{"compound": "orthorhombic Au3 Rb2 Tl1", "space_group": "Pmma, No. 51", "system": "crystal structure from r²SCAN, cell edges a, b, c in order of increasing length", "method": "r²SCAN + spin-orbit coupling + Boltzmann transport with a constant mean free path", "remark": "not checked against measurements", "transverse orbital magnetoresistance ratio averaged over three axes for field times mean free path of 100 T nm [%]": 3.3, "transverse orbital magnetoresistance ratio averaged over three axes for field times mean free path of 1000 T nm [%]": 150, "orbital contribution to the longitudinal magnetoresistance at Bλ = 100 T nm, averaged over x, y and z [%]": 0.60, "orbital contribution to the longitudinal magnetoresistance at Bλ = 1000 T nm, averaged over x, y and z [%]": 11}
{"compound": "hexagonal Au3 Li1 Sn4", "space_group": "P6₃mc, No. 186", "system": "r2SCAN-optimized geometry", "method": "HSE06 + Boltzmann transport with a constant mean free path", "remark": "not checked against measurements", "transverse orbital magnetoresistance ratio averaged over three axes for field times mean free path of 100 T nm [%]": 1.9, "transverse orbital magnetoresistance ratio averaged over three axes for field times mean free path of 1000 T nm [%]": 43, "orbital contribution to the longitudinal magnetoresistance at Bλ = 100 T nm, averaged over x, y and z [%]": 0.66, "orbital contribution to the longitudinal magnetoresistance at Bλ = 1000 T nm, averaged over x, y and z [%]": 8.9}
{"compound": "hexagonal P4 Rh6 Sc1", "space_group": "P6̄, No. 174", "system": "r2SCAN-optimized geometry", "method": "r²SCAN + Boltzmann transport with a constant mean free path", "remark": "not checked against measurements", "transverse orbital magnetoresistance ratio averaged over three axes for field times mean free path of 100 T nm [%]": 1.1, "transverse orbital magnetoresistance ratio averaged over three axes for field times mean free path of 1000 T nm [%]": 31, "orbital contribution to the longitudinal magnetoresistance at Bλ = 100 T nm, averaged over x, y and z [%]": 0.46, "orbital contribution to the longitudinal magnetoresistance at Bλ = 1000 T nm, averaged over x, y and z [%]": 11}
{"compound": "La3TlC", "space_group": "Pm-3m", "system": "r2SCAN structure", "method": "LAK + Boltzmann transport with a constant mean free path", "remark": "not checked against measurements", "transverse orbital magnetoresistance ratio averaged over three axes for field times mean free path of 100 T nm [%]": 6.6, "transverse orbital magnetoresistance ratio averaged over three axes for field times mean free path of 1000 T nm [%]": 120, "orbital contribution to the longitudinal magnetoresistance at Bλ = 100 T nm, averaged over x, y and z [%]": 3.1, "orbital contribution to the longitudinal magnetoresistance at Bλ = 1000 T nm, averaged over x, y and z [%]": 26}
{"compound": "MoNi4", "space_group": "I4/m", "system": "r2SCAN structure", "method": "PBEsol + Boltzmann transport with a constant mean free path", "remark": "not checked against measurements", "transverse orbital magnetoresistance ratio averaged over three axes for field times mean free path of 100 T nm [%]": 1.1, "transverse orbital magnetoresistance ratio averaged over three axes for field times mean free path of 1000 T nm [%]": 33, "orbital contribution to the longitudinal magnetoresistance at Bλ = 100 T nm, averaged over x, y and z [%]": 0.63, "orbital contribution to the longitudinal magnetoresistance at Bλ = 1000 T nm, averaged over x, y and z [%]": 22}
{"compound": "IrSn4", "space_group": "Ccce", "system": "r2SCAN structure, axes c < a < b", "method": "HSE06 + Boltzmann transport with a constant mean free path", "remark": "not checked against measurements", "transverse orbital magnetoresistance ratio averaged over three axes for field times mean free path of 100 T nm [%]": 2.9, "transverse orbital magnetoresistance ratio averaged over three axes for field times mean free path of 1000 T nm [%]": 57, "orbital contribution to the longitudinal magnetoresistance at Bλ = 100 T nm, averaged over x, y and z [%]": 1.5, "orbital contribution to the longitudinal magnetoresistance at Bλ = 1000 T nm, averaged over x, y and z [%]": 22}
{"compound": "orthorhombic Ge5 Ti6", "space_group": "Ibam, No. 72", "system": "r2SCAN cell and atomic positions, with b > a > c", "method": "HSE06 + Boltzmann transport with a constant mean free path", "remark": "not checked against measurements", "transverse orbital magnetoresistance ratio averaged over three axes for field times mean free path of 100 T nm [%]": 4.7, "transverse orbital magnetoresistance ratio averaged over three axes for field times mean free path of 1000 T nm [%]": 97, "orbital contribution to the longitudinal magnetoresistance at Bλ = 100 T nm, averaged over x, y and z [%]": 2.2, "orbital contribution to the longitudinal magnetoresistance at Bλ = 1000 T nm, averaged over x, y and z [%]": 33}
{"compound": "orthorhombic Ga9 Lu3 Pd2", "space_group": "Immm, No. 71", "system": "crystal structure from r²SCAN, cell edges a, b, c in order of increasing length", "method": "LAK + Boltzmann transport with a constant mean free path", "remark": "not checked against measurements", "transverse orbital magnetoresistance ratio averaged over three axes for field times mean free path of 100 T nm [%]": 3.6, "transverse orbital magnetoresistance ratio averaged over three axes for field times mean free path of 1000 T nm [%]": 81, "orbital contribution to the longitudinal magnetoresistance at Bλ = 100 T nm, averaged over x, y and z [%]": 1.4, "orbital contribution to the longitudinal magnetoresistance at Bλ = 1000 T nm, averaged over x, y and z [%]": 19}